Formula	System	Theory	Remark	Reaction energy of ligand uptake [eV]
α-AlF3(01-12) with one added AlF3 unit	reaction Al* + F* + CH3COOH(g) → Al(CH3COO)* + HF(g) at the added Al atom (originally bonded to 5 F), 1.92 nm² cell	rev-vdW-DF2//r2SCAN+rVV10	not checked against measurements; a state may be metastable	-0.47
HfO$_2$(-111) (monoclinic, fluorinated surface, 18.3 F/nm²)	reaction Hf(NMe2)2* + F* + Ga(NMe2)3(g) → Hf(NMe2)3* + GaF(NMe2)2(g) at a top Hf atom (originally bonded to 6 F; already out on the surface, 6.3 Å from its lattice site), after surface restructuring, in a cell of 1.31 nm²	RPBE//r2SCAN+rVV10	not checked against measurements; includes a rearrangement of the surface; the last uptake includes an O atom's return to its site; the surface has many rebuilt forms, and lower ones may exist; the surface is metastable, as it has a lower form	-0.01
5-fold site on the ScF$_3$(100) surface	reaction Sc(C2H5)2* + F* + Zn(C2H5)2(g) → Sc(C2H5)3* + ZnF(C2H5)(g) at a top Sc atom (originally bonded to 5 F), 1.62 nm² supercell	RPBE//r2SCAN+rVV10	not checked against measurements; includes a rearrangement of the surface	2.48
5-fold site on the FeF$_3$(01-12) surface	reaction Fe* + F* + HBr(g) → FeBr* + HF(g) at a top Fe atom (originally bonded to 5 F), 1.33 nm² supercell	ωB97M-V//r2SCAN+rVV10	not checked against measurements; a state may be metastable	-0.23
HfF4(100) with one added HfF4 unit	reaction HfI3* + F* + SiI4(g) → HfI4* + SiFI3(g) at the added Hf atom (originally bonded to 6 F), 1.52 nm² cell	RPBE//r2SCAN+rVV10	not checked against measurements	-0.17
SnF4(001)	reaction Sn(HCOO)* + F* + HCOOH(g) → Sn(HCOO)2* + HF(g) at a top Sn atom (originally bonded to 6 F), 1.65 nm² cell	rev-vdW-DF2//r2SCAN+rVV10	not checked against measurements	0.04
(10-14) CoCl$_2$ with one additional CoCl$_2$ unit	reaction Co* + Cl* + C2H6(g) → Co(C2H5)* + HCl(g) at the added Co atom (originally bonded to 4 Cl), 1.49 nm² supercell	rev-vdW-DF2//r2SCAN+rVV10	not checked against measurements; another spin state is close in energy; its electronic state is in doubt	0.95
fluorinated α-Al2O3(0001), with 10.2 F per nm²	reaction Al* + F* + HBr(g) → AlBr* + HF(g) at a top Al atom (originally bonded to 3 F and 3 O), in a rebuilt form of the surface, 1.37 nm² cell	r2SCAN+rVV10	not checked against measurements; the surface has many rebuilt forms, and lower ones may exist	-0.04
a-ZrF$_4$	reaction Zr(NMe2)2* + F* + HNMe2(g) → Zr(NMe2)3* + HF(g) at a top Zr atom (originally bonded to 6 F), 1.39 nm² supercell	ωB97M-V//r2SCAN+rVV10	not checked against measurements; a state may be metastable; one site of one small amorphous model	1.30
GaF3(01-12) at its fivefold site	reaction Ga(OiPr)2* + F* + iPrOH(g) → Ga(OiPr)3* + HF(g) at a top Ga atom (originally bonded to 5 F), 2.01 nm² cell	HSE06-D3(BJ)//r2SCAN+rVV10	not checked against measurements; a state is an ion pair, not a neutral adsorbed molecule; a state may be metastable	0.23
CuCl(110) facet	reaction Cu(SMe2)* + SMe2(g) → Cu(SMe2)2* at a top Cu atom (originally bonded to 3 Cl), 1.60 nm² supercell	ωB97M-V//r2SCAN+rVV10	not checked against measurements; the whole slab distorted, so it may not be the real surface	-0.74
fluorinated bixbyite In$_2$O$_3$(111) with 3.4 F/nm²	reaction In* + F* + H2O(g) → In(OH)* + HF(g) at a top In atom (originally bonded to 3 O and 3 F), 1.78 nm² supercell	rev-vdW-DF2//r2SCAN+rVV10	not checked against measurements	0.10